[r2SCAN+rVV10] GeSeSnTe (Pm), (001) in-plane biaxial strain of +3%, no out-of-plane cell relaxation: mean nearest-neighbour distance = 2.710 Å, shortest Ge–neighbor distance in the first coordination shell = 2.522 Å, largest Ge–ligand distance in the first coordination shell = 2.793 Å
[r2SCAN+rVV10] Cl₆CrInSn (P3), under +3% shear between [11̄00] and [112̄0]: mean nearest-neighbour distance = 2.468 Å, shortest Sn–neighbor distance in the first coordination shell = 2.681 Å, largest Sn–ligand distance in the first coordination shell = 3.179 Å
[rev-vdW-DF2] WInOBr4 (C2/m), -4.5% biaxial strain in the (100) plane, other dimensions held: mean nearest-neighbour distance = 2.416 Å, shortest W–neighbor distance in the first coordination shell = 1.818 Å, largest W–ligand distance in the first coordination shell = 1.818 Å
[PBEsol] tiemannite (HgSe), keeping the CdSe lattice: mean nearest-neighbour distance = 2.637 Å, average of the 4 shortest interatomic distances from the Hg site = 2.637 Å
[PBEsol] CmO2 (Fm-3m), -1.5% biaxial strain in the (111) plane, other dimensions held: mean nearest-neighbour distance = 2.288 Å, shortest Cm nearest-neighbour distance = 2.288 Å, longest Cm bond length in the first coordination shell = 2.313 Å
[r2SCAN+D3(BJ)] Bi₃Se₄ (R3̄m), (0001) in-plane biaxial strain of -3%, no out-of-plane cell relaxation: mean nearest-neighbour distance = 2.871 Å, shortest Bi–neighbor distance in the first coordination shell = 2.820 Å, largest Bi–ligand distance in the first coordination shell = 3.114 Å
[r2SCAN] Mo2GaC MAX phase (P63/mmc), +2.25% shear strain between [1-100] and [11-20]: mean nearest-neighbour distance = 2.265 Å, shortest Mo–neighbor distance in the first coordination shell = 2.105 Å, largest Mo–ligand distance in the first coordination shell = 2.128 Å
[r2SCAN+rVV10] Pd₂Se₃ (R3̄m), keeping the Pd₂Te₃ lattice: mean nearest-neighbour distance = 2.590 Å, mean first-shell distance ⟨R⟩ for the Se site = 2.653 Å
[PBEsol] Au₃Co₂Cu₅Fe₂ (Cm), keeping the Fe₂Co₂Ni₅Au₃ lattice: mean nearest-neighbour distance = 2.470 Å, average of the 12 shortest interatomic distances from the Cu site = 2.590 Å
[r2SCAN] Ga2Al3P5 (R3m), +3.6% uniaxial strain along [11-20], other dimensions held: mean nearest-neighbour distance = 2.379 Å, shortest P–neighbor distance in the first coordination shell = 2.377 Å, largest P–ligand distance in the first coordination shell = 2.412 Å
[HSE06] Cd₂Hg₂MgSe₅ (I4̄m2), (001) in-plane biaxial strain of +1.6%, no out-of-plane cell relaxation: mean nearest-neighbour distance = 2.670 Å, shortest Cd–neighbor distance in the first coordination shell = 2.688 Å, largest Cd–ligand distance in the first coordination shell = 2.692 Å
[r2SCAN] Au4AgCuAl2 (R-3m), +6.75% shear strain between [11-20] and [1-100]: mean nearest-neighbour distance = 2.637 Å, shortest Cu–neighbor distance in the first coordination shell = 2.618 Å, largest Cu–ligand distance in the first coordination shell = 2.775 Å
[r2SCAN] Ga₂NiRh₃ (P3̄m1), under uniaxial strain of -3% in the [11̄00] direction, other dimensions fixed: mean nearest-neighbour distance = 2.492 Å, shortest Rh–neighbor distance in the first coordination shell = 2.475 Å, largest Rh–ligand distance in the first coordination shell = 2.999 Å
[r2SCAN] BaO₆RhS (P312), under +2.25% shear between [0001] and [112̄0]: mean nearest-neighbour distance = 1.812 Å, shortest Ba–neighbor distance in the first coordination shell = 2.621 Å, largest Ba–ligand distance in the first coordination shell = 2.687 Å
[r2SCAN] ScZrTaO6 (P-31c), on the lattice of ScTiTaO6: mean nearest-neighbour distance = 1.991 Å, average of the 6 shortest interatomic distances from the Zr site = 2.059 Å
[r2SCAN] Hf5MoCo4 (P4/mmm), +4.5% shear strain between [100] and [001]: mean nearest-neighbour distance = 2.717 Å, shortest Hf–neighbor distance in the first coordination shell = 2.692 Å, largest Hf–ligand distance in the first coordination shell = 3.371 Å
[PBEsol] CoGaU (P6̄2m), (0001) in-plane biaxial strain of +2.4%, no out-of-plane cell relaxation: mean nearest-neighbour distance = 2.621 Å, shortest U–neighbor distance in the first coordination shell = 2.788 Å, largest U–ligand distance in the first coordination shell = 3.406 Å
[r2SCAN] Ni8FeCo (Cmmm), on the lattice of Rh8FeCo: mean nearest-neighbour distance = 2.645 Å, average of the 12 shortest interatomic distances from the Ni site = 2.666 Å
[r2SCAN] Cu₂GeHgSe₃Te (Cm), under uniaxial strain of +3.6% in the [010] direction, other dimensions fixed: mean nearest-neighbour distance = 2.495 Å, shortest Cu–neighbor distance in the first coordination shell = 2.443 Å, largest Cu–ligand distance in the first coordination shell = 2.596 Å
[r2SCAN+D3(BJ)] PdPt₃Se₈ (R3̄m), under +1.8% shear between [112̄0] and [0001]: mean nearest-neighbour distance = 2.506 Å, shortest Pt–neighbor distance in the first coordination shell = 2.505 Å, largest Pt–ligand distance in the first coordination shell = 2.507 Å
[HSE06] Mg₂S₄Si (P3̄m1), under uniaxial strain of +2% in the [112̄0] direction, other dimensions fixed: mean nearest-neighbour distance = 2.263 Å, shortest Mg–neighbor distance in the first coordination shell = 2.564 Å, largest Mg–ligand distance in the first coordination shell = 2.749 Å
[HSE06] ScHfTaO6 (P-31c), -2.25% biaxial strain in the (0001) plane, other dimensions held: mean nearest-neighbour distance = 1.993 Å, shortest Ta–neighbor distance in the first coordination shell = 1.967 Å, largest Ta–ligand distance in the first coordination shell = 1.967 Å
[r2SCAN] Zn3Al4Ga (R-3m), +1.2% shear strain between [1-100] and [11-20]: mean nearest-neighbour distance = 2.744 Å, shortest Zn–neighbor distance in the first coordination shell = 2.744 Å, largest Zn–ligand distance in the first coordination shell = 2.874 Å
[r2SCAN+rVV10] HfS₈TiVZr (P2/m), keeping the HfZrTiSnS₈ lattice: mean nearest-neighbour distance = 2.467 Å, average of the 6 shortest interatomic distances from the V site = 2.441 Å
[r2SCAN] HfNi₃P₄PdTi₂ (Pm), keeping the HfTi₂PdNi₃As₄ lattice: mean nearest-neighbour distance = 2.408 Å, mean first-shell distance ⟨R⟩ for the P site = 2.512 Å
[r2SCAN] AlGaPt₂Rh (Cmmm), (100) in-plane biaxial strain of +2.4%, no out-of-plane cell relaxation: mean nearest-neighbour distance = 2.589 Å, shortest Al–neighbor distance in the first coordination shell = 2.579 Å, largest Al–ligand distance in the first coordination shell = 2.626 Å
[r2SCAN] D019 AlTi₃, (112̄0) in-plane biaxial strain of +1%, no out-of-plane cell relaxation: mean nearest-neighbour distance = 2.823 Å, shortest Ti–neighbor distance in the first coordination shell = 2.815 Å, largest Ti–ligand distance in the first coordination shell = 2.970 Å
[r2SCAN] ordered Sr₁.₅Ca₁.₅Pb₅ (C2), keeping the Sr₃Ca₃Sn₁₀ lattice: mean nearest-neighbour distance = 3.238 Å, mean first-shell distance ⟨R⟩ for the Pb site = 3.401 Å
[r2SCAN] Zr2Nb2B3 (C2/m), on the lattice of Zr2Nb2C3: mean nearest-neighbour distance = 2.234 Å, average of the 6 shortest interatomic distances from the B site = 2.293 Å
[PBEsol] AgAl₃Ni (Cm), keeping the NiAgIr₃ lattice: mean nearest-neighbour distance = 2.513 Å, average of the 12 shortest interatomic distances from the Al site = 2.723 Å
[r2SCAN] Cu₄HfSi₈Ti₂Zr (I4mm), under +1.5% shear between [110] and [001]: mean nearest-neighbour distance = 2.496 Å, shortest Ti–neighbor distance in the first coordination shell = 2.635 Å, largest Ti–ligand distance in the first coordination shell = 2.898 Å
[r2SCAN] cubic BaSi₂, (001) in-plane biaxial strain of +1.5%, no out-of-plane cell relaxation: mean nearest-neighbour distance = 2.784 Å, shortest Si–neighbor distance in the first coordination shell = 2.472 Å, largest Si–ligand distance in the first coordination shell = 2.479 Å